First-principles data

InGa3Te2Se2 (P3m1) | PET-OMat-S+D3(BJ) (machine-learned potential) | G$_H$ 17.13 GPa | Young's modulus (Voigt–Reuss–Hill average) 42.87 GPa | elastic stiffness c11 73.07 GPa | elastic stiffness c12 22.80 GPa | elastic stiffness c13 11.90 GPa | elastic stiffness c33 37.00 GPa
cubic Si$_3$C$_5$ (P$\bar{4}$3m) | DFT (PBE) | G$_H$ 216.7 GPa | Young's modulus (Voigt–Reuss–Hill average) 498.9 GPa | elastic stiffness c11 454.6 GPa | elastic stiffness c12 129.9 GPa | elastic stiffness c44 262.9 GPa
tetragonal VGeSi (I4mm) | SevenNet-0 (machine-learned potential) | G$_H$ 62.54 GPa | Young's modulus (Voigt–Reuss–Hill average) 167.1 GPa | elastic stiffness c11 225.2 GPa | elastic stiffness c12 146.1 GPa | elastic stiffness c13 123.0 GPa | elastic stiffness c33 300.6 GPa
orthorhombic YbScSi$_2$ (Amm2) | MACE-MPA-0 (machine-learned potential) | G$_H$ 49.62 GPa | Young's modulus (Voigt–Reuss–Hill average) 121.4 GPa | Poisson's ratio (Hill) 0.223 | polycrystalline longitudinal sound velocity 4.978 km/s | transverse sound velocity v$_t$ of the polycrystalline aggregate 2.971 km/s | Debye characteristic temperature from elastic data 359.2 K
Ti3SiGe4 (P-43m), on the lattice of Sn3SiGe4 | PET-OMat-S (machine-learned potential) | G$_H$ 6.65 GPa | Young's modulus (Voigt–Reuss–Hill average) 18.79 GPa | elastic stiffness c11 42.91 GPa | elastic stiffness c12 32.49 GPa | elastic stiffness c44 7.83 GPa
rhombohedral CsTe$_2$Se$_6$ (R$\bar{3}$m) | MACE-MPA-0 (machine-learned potential) | G$_H$ 3.93 GPa | Young's modulus (Voigt–Reuss–Hill average) 11.02 GPa | elastic stiffness c11 21.31 GPa | elastic stiffness c12 11.96 GPa | elastic stiffness c13 17.38 GPa | elastic stiffness c33 45.44 GPa
hexagonal NiCuSn$_2$ (P$\bar{6}$m2) | PET-OMat-S (machine-learned potential) | G$_H$ 31.21 GPa | Young's modulus (Voigt–Reuss–Hill average) 83.96 GPa | elastic stiffness c11 121.1 GPa | elastic stiffness c12 84.73 GPa | elastic stiffness c13 66.84 GPa | elastic stiffness c33 132.9 GPa
orthorhombic Ag$_3$In$_5$Sn$_3$Sb (Amm2) | PET-OMat-S (machine-learned potential) (remark: doubtful: it relaxed to a cell whose proportions differ from the given one's by over 8%) | G$_H$ 8.12 GPa | Young's modulus (Voigt–Reuss–Hill average) 22.68 GPa
tetragonal Na$_2$Zn$_2$CSe (P4mm) | PET-OMat-S (machine-learned potential) | G$_H$ 13.15 GPa | Young's modulus (Voigt–Reuss–Hill average) 35.76 GPa | elastic stiffness c11 90.60 GPa | elastic stiffness c12 46.86 GPa | elastic stiffness c13 12.31 GPa | elastic stiffness c33 71.02 GPa
hexagonal Co$_2$PGe (P$\bar{6}$m2) | PET-OMat-S (machine-learned potential) | G$_H$ 62.04 GPa | Young's modulus (Voigt–Reuss–Hill average) 165.6 GPa | elastic stiffness c11 211.8 GPa | elastic stiffness c12 149.3 GPa | elastic stiffness c13 130.3 GPa | elastic stiffness c33 263.4 GPa
monoclinic ordered Cd$_{0.25}$Zn$_{0.75}$O (Cm) | MACE-MPA-0 (machine-learned potential) | G$_H$ 31.17 GPa | Young's modulus (Voigt–Reuss–Hill average) 85.68 GPa | Poisson's ratio (Hill) 0.374 | polycrystalline longitudinal sound velocity 5.195 km/s | transverse sound velocity v$_t$ of the polycrystalline aggregate 2.329 km/s | Debye characteristic temperature from elastic data 328.9 K
monoclinic GaAl$_5$P$_3$As$_3$ (Cm) | GFN1-xTB (tight binding) | G$_H$ 33.38 GPa | Young's modulus (Voigt–Reuss–Hill average) 85.94 GPa | Poisson's ratio (Hill) 0.287 | empirically predicted hardness H$_V$ 5.041 GPa | polycrystalline longitudinal sound velocity 5.797 km/s | transverse sound velocity v$_t$ of the polycrystalline aggregate 3.168 km/s
NbMoCo6 (P-6m2) | SevenNet-l3i5 (machine-learned potential) | G$_H$ 55.78 GPa | Young's modulus (Voigt–Reuss–Hill average) 155.5 GPa | elastic stiffness c11 307.9 GPa | elastic stiffness c12 223.0 GPa | elastic stiffness c13 183.0 GPa | elastic stiffness c33 405.4 GPa
zinc blende GaP (F$\bar{4}$3m) | PW91 | G$_H$ 49.46 GPa | Young's modulus (Voigt–Reuss–Hill average) 122.9 GPa | elastic stiffness c11 125.9 GPa | elastic stiffness c12 56.07 GPa | elastic stiffness c44 62.48 GPa | Poisson's ratio (Hill) 0.242; vs measured: shear modulus = 58 GPa (zincblende, isotropic polycrystal average), Young's modulus = 142 GPa, C11 = 141.2 GPa (zincblende, single crystal, 300 K, n-type, 1-8e16 cm-3), C12 = 62.5 GPa (cubic, single crystal), C44 = 71.6 GPa (cubic, single crystal, 298 K), Poisson's ratio = 0.31 (single crystal)
rhombohedral ScAlBi$_2$ (R3m) | PET-OMat-S (machine-learned potential) | G$_H$ 6.39 GPa | Young's modulus (Voigt–Reuss–Hill average) 18.07 GPa | elastic stiffness c11 46.73 GPa | elastic stiffness c12 24.82 GPa | elastic stiffness c13 27.98 GPa | elastic stiffness c33 66.95 GPa
NiPt3Ge2Si2 (Pm) | MACE-MPA-0 (machine-learned potential) | G$_H$ 56.97 GPa | Young's modulus (Voigt–Reuss–Hill average) 152.6 GPa | Poisson's ratio (Hill) 0.340 | polycrystalline longitudinal sound velocity 4.520 km/s | transverse sound velocity v$_t$ of the polycrystalline aggregate 2.228 km/s | Debye characteristic temperature from elastic data 300.1 K